Simulation summary

1. DMAS on bare Re(0001), adsorbed without dissociation, 0.95/nm²: vdW-DF2 closest bonding distance of adsorbate Si to surface Re 2.54 Å